Simulation summary

Formula	Symmetry	System	Method	Result
MgLaAuAl	F-43m, #216	-	revPBE	elastic constant C44 21.92 GPa; Poisson's ratio (Hill average) 0.360; longitudinal speed of sound in a polycrystal 3.452 km/s; transverse speed of sound in a polycrystal 1.615 km/s; elastic Debye temperature 188.4 K
boron nitride	P-6m2, #187	2D sheet, layer count 4	LDA	cleavage energy 0.16 J/m²